DFT results

We ran LDA on ordered Mg0.75Zn0.25O (space group #221) (+0.8% biaxial strain parallel to (001)) and found that its computed band gap is 2.04 eV.